First-principles data

Cl_O defect in a-In-Ga-Zn-O with a cation ratio of In:Ga:Zn = 3:1:1, at an O site originally bonded to In at 2.10 Å, In at 2.18 Å, In at 2.23 Å, In at 2.40 Å, Fermi level at the conduction band minimum, against ½Cl2 and ½O2 by HSE06 (remark: a learned potential made the glass; not checked against measurements; one site in one model; includes a lasting rearrangement of the glass) => formation energy (charge +1) 0.99 eV
CO adsorbed on the graphite(0001) surface, coverage 0.77 per nm², intact by r²SCAN+rVV10 => deformation energy of the surface 0.00 eV, deformation energy of the adsorbate 0.00 eV, interaction energy of the deformed adsorbate and surface -0.14 eV, nonlocal dispersion term of the adsorption energy -0.09 eV, zero-point energy change on adsorption 0.01 eV, highest harmonic wavenumber of the adsorbate 2182 cm-1
interstitial H in amorphous InGaZnO4 (cooled at 270 K/ps), 168-atom sample no. 1 by HSE06 + transition-state theory with r²SCAN prefactors (remark: a learned potential made the glass; the activation energy is too high, to judge by measurements) => log10 of the defect's diffusivity in cm²/s (charge +1, at 100 °C) -18.7
interstitial carbon near the interfaces of SiO2 with the two polar faces of 4H-SiC (model 3), 1.9 Å into the 4H-SiC from interface 1, the Si face, (0001), of 4H-SiC against SiO2, bonded to 1 C + 2 Si at charge +2, bonded to 4 Si at charge -2, Fermi level at the VBM of 4H-SiC, against graphite by HISS (remark: one site in one model; the defect moves or rebonds away from this site; not checked against measurements) => formation energy (charge 0) 5.87 eV
ZB GaAs, S–Cu complex (S_As–Cu_Ga), in its lowest form at each charge by HSE06 => change in formation energy at a hydrostatic volume change of -1.5% (charge 0) -64 meV, change in formation energy at a hydrostatic volume change of +1.5% (charge 0) 59 meV, change in formation energy at -2% biaxial strain in the (001) plane in the most favourable orientation (charge 0) -188 meV, change in formation energy at +2% biaxial strain in the (001) plane in the most favourable orientation (charge 0) 10 meV, change in formation energy at -1% strain under uniaxial stress along [110] in the most favourable orientation (charge 0) -77 meV, change in formation energy at +1% strain under uniaxial stress along [110] in the most favourable orientation (charge 0) 6 meV
Si dangling bond backed by N_2O, with added S, in the interface region of Si4O5N2 on a Si(001) substrate, 4.1 Å into the amorphous Si4O5N2 from interface 1 by HSE06 (remark: one site in one model; the passivant also bonds to other atoms) => net spin moment (charge state -1) 0.00 μB, length of the S atom's shortest bond, to Si (charge state -1) 2.116 Å, intrinsic atomic orbital (IAO) charge of the S atom (charge state -1) -0.48 e
first intermediate in the aqueous cleavage of the Ge-O bond of Ge(GeH3)(OH)2-OGeH3 (a cluster model of germanium's native oxide) by HF with H3O⁺, 3 further explicit waters, etchant at 1 mol/L, its parts already together, associative path; at this point: adduct by ωB97M-V/SMD//B3LYP-D4 => Ge-O Wiberg bond order (bond to the leaving group) 0.35, intrinsic atomic orbital charge on the central Ge 1.37 e, intrinsic atomic orbital charge on the leaving O -0.79 e, Ge-F Wiberg bond order (new bond) 0.48
clean Co(0001), ordered monolayer of the carboxylic acid C7HF5O2 (R-COOH → RCOO* + ½ H2, R = pentafluorophenyl) by BEEF-vdW on rev-vdW-DF2 geometries (remark: this kind of calculation missed its lab check) => packing density with the lowest energy per molecule (out of 2.72, 3.17 and 3.81) 3.81 molecules/nm²
OsAl (space group Pm-3m), free-standing 2.33 nm thick (110) film, 11 atomic layers by PBEsol on rescaled r²SCAN geometries (remark: this method missed its lab check on elements' work functions) => work function 4.97 eV
monoclinic HfO2 (space group P2_1/c, no. 14), Ta–Mg complex (Ta_Hf–Mg_Hf), charge -2, spin 1/2, about C1 symmetry, nucleus: Hf with 7 O at 2.06 to 2.24 Å, 3.44 Å from the atom with the most spin by HSE06 (remark: hardly checked against measurements for such a metal; the isotropic part lacks core polarization) => principal ¹⁷⁷Hf hyperfine value (smallest in size) 10.5 MHz, principal ¹⁷⁷Hf hyperfine value (middle in size) 10.9 MHz, principal ¹⁷⁷Hf hyperfine value (largest in size) 11.7 MHz
non-crystalline Ga-Zn oxide of metal composition Ga:Zn = 1:1, O atom (bonded to 1 Ga and 3 Zn; 3.20 Å from the defect) at an O vacancy holding two H (charge +2; as one H on metal and a hydroxyl; the missing O was bonded to 1 Ga and 2 Zn; nearest metals Ga at 1.7 Å, Zn at 2.1 Å, Zn at 2.1 Å, Zn at 2.9 Å and Zn at 3.8 Å) by r2SCAN (remark: such values missed their lab check; a learned potential made the glass) => quadrupole coupling C_Q of ¹⁷O 1.39 MHz, field-gradient asymmetry η 0.62
ZrC (space group Fm-3m, no. 225), F interstitial (F_i), F takes a site of C and pushes that atom out, under 1 bar of F2, if no compound forms by r²SCAN+rVV10 on rescaled r²SCAN geometries (remark: not checked against measurements; beyond the dilute limit, so only a formal value) => log10 of the solubility in F atoms per host atom (100 °C) 9.2, log10 of the solubility in F atoms per host atom (400 °C) 3.7, log10 of the solubility in F atoms per host atom (800 °C) 1.3
ceria (CeO2), Au interstitial (Au_i), with the pure elements as reservoirs by r²SCAN with HSE06 band edges (remark: a lower state may be missing; not checked against measurements) => formation energy with Fermi level in mid gap 4.54 eV, most stable charge with Fermi level in mid gap 1 e
SiHOC(CF3)(CHC(CF3)(O)) on the (100) surface of rhodium by rev-vdW-DF2 (remark: this method missed its lab check; some starts fell apart, so it may be short-lived) => formation energy (against H2O(g), CH4(g), SiH4(g), HF(g) and H2(g)) 5.77 eV
GaN (space group P6_3mc, no. 186), Cd_Ga at a perfect a-type screw dislocation in the basal plane, Burgers vector 1/3⟨11-20⟩, line along ⟨11-20⟩, core structure: shuffle set, in the middle of a six-membered ring, one defect per 12.7 Å of line by r2SCAN => distance from Cd to its nearest atom (at the core, charge -1) 2.21 Å, Löwdin charge of Cd (at the core, charge -1) 1.54 e, distance of its best site from the core's centre (charge -1) 1.3 Å, excess Voronoi volume of its best site in the clean core (charge -1) 2.1 %
α-cristobalite SiO2(101) slab terminated by 2.4 Me3SiO and 2.4 OH groups per nm² of surface, C atom (in a molecule with no bond to the surface; bonded to 2 H and 2 C) of intact adsorbed EtCOOH, coverage 0.61 per nm² by PBEsol ΔSCF on r²SCAN+rVV10 geometries (remark: its lab check passed, but had no case like this; one of several forms of this termination; at best metastable, as a reacted form is lower) => core-level C 1s binding energy (from the vacuum level of the adsorbate-free surface, calibrated to one measured line) 290.41 eV
non-crystalline In-Zn oxide of metal composition In:Zn = 1:5, O atom (neighbours Zn at 1.95 Å (which has 4 O), Zn at 1.98 Å (4 O), In at 2.13 Å (5 O), In at 2.28 Å (5 O); 2.48 Å from the defect) at an O vacancy (charge 0; the missing O was bonded to 2 In and 2 Zn; nearest metals Zn at 1.7 Å, In at 1.9 Å, In at 2.3 Å, Zn at 2.3 Å and Zn at 2.9 Å), 1 eV broadening, energy scale calibrated to ZnO's measured peak by LAK with a full core hole on r²SCAN geometries (remark: such values missed their lab check; a learned potential made the glass; it may ionize in a larger cell) => onset of the O K-edge absorption (where the cross-section reaches 0.25 Mb) 531.64 eV, centroid of the O K-edge absorption (over 528 to 548 eV) 538.47 eV, peak energy of the O K-edge absorption (1st of 2 peaks) 533.6 eV, peak energy of the O K-edge absorption (2nd of 2 peaks) 542.3 eV
amorphous SiBCN with 8% H (modelled as Si28B24N54C8H10), reaction B-C + CH3OH → B-OCH3 + H-C of one molecule with one B-C bond, at one 1.6 Å bond picked as typical, with the attacked B bonded to 2 N and 1 C, and the leaving C to 4 B at angles of 108°, 118° and 119° to the bond by r²SCAN+rVV10 (remark: not checked against measurements; the glass is a bond-switching model; this glass's gap and easiest reactions may be those of defects) => energy of the molecule beside the bond before it reacts (relative to the free gas and the empty glass) -0.87 eV
the reaction Ru(hfac)2(CO)2(g) + 5/3 O3(g) → Ru(s) + 2 CF3CHO(g) + 3 CF2O(g) + CO2(g) + 4 CO(g), hfac: hexafluoroacetylacetonate by ωB97M-V with measured sublimation enthalpies (remark: this method missed its lab check) => reaction enthalpy at 298 K -10.00 eV
As vacancy near the interface of pseudomorphic In0.5Ga0.5P on GaAs(001), 7.7 Å into the GaAs from interface 1, at a site bonded to 4 Ga, Fermi level at the VBM of GaAs, against grey As by HISS (remark: one site in one model; the defect moves or rebonds away from this site; not converged with the cell's size; not checked against measurements) => formation energy (charge -2) 6.53 eV, formation energy (charge -3) 7.35 eV
single H substituting for one O in amorphous In–Ta oxide of composition In:Ta = 5:1, mean over sites by DD-PBE0 (remark: a learned potential made the glass; not checked against measurements; leaves out levels buried in the valence band, so may be too shallow) => filled Kohn-Sham defect level relative to the conduction band minimum (charge -1) -1.84 eV
TiSi2 (space group Fddd, no. 70), molybdenum atoms randomly occupying titanium lattice sites, 11.9 per 100 lattice sites, or 36% of the Ti sites by PBEsol => typical distance from Mo to the nearest Mo 3.19 Å, typical distance from Mo to the nearest Ti 3.16 Å, typical distance from Mo to the nearest Si 2.53 Å, typical distance from Ti to the nearest Ti 3.15 Å, typical distance from Ti to the nearest Si 2.52 Å, typical distance from Si to the nearest Si 2.49 Å
non-crystalline In-Ga oxide of metal composition In:Ga = 2:1, O atom (neighbours Ga at 1.80 Å (which has 4 O), Ga at 1.82 Å (4 O), In at 2.20 Å (6 O); 2.54 Å from the defect) at an O vacancy (charge +2; the missing O was bonded to 1 In and 2 Ga; nearest metals Ga at 2.6 Å, In at 2.7 Å, In at 2.9 Å, Ga at 2.9 Å and Ga at 3.5 Å), 1 eV broadening, energy scale calibrated to ZnO's measured peak by r²SCAN with half a core hole (remark: such values missed their lab check; a learned potential made the glass; includes a lasting rearrangement of the glass) => onset of the O K-edge absorption (where the cross-section reaches 0.25 Mb) 532.40 eV, centroid of the O K-edge absorption (over 528 to 548 eV) 539.24 eV, peak energy of the O K-edge absorption (1st of 3 peaks) 535.1 eV, peak energy of the O K-edge absorption (2nd of 3 peaks) 537.2 eV, peak energy of the O K-edge absorption (3rd of 3 peaks) 539.2 eV
amorphous In-Ga-Zn oxide (In:Ga:Zn = 5:1:3), O atom (bonded to 3 In and 1 Zn; 3.73 Å from the defect) at interstitial H (charge -1; as a hydroxyl; nearest metals In at 2.3 Å, Zn at 2.5 Å, In at 2.5 Å, In at 2.7 Å and Zn at 3.0 Å) by r2SCAN (remark: such values missed their lab check; a learned potential made the glass; metals trap two of the electrons, and in HSE06 such forms are almost never as stable as charge +1; includes a lasting rearrangement of the glass) => quadrupole coupling C_Q of ¹⁷O 4.78 MHz, field-gradient asymmetry η 0.64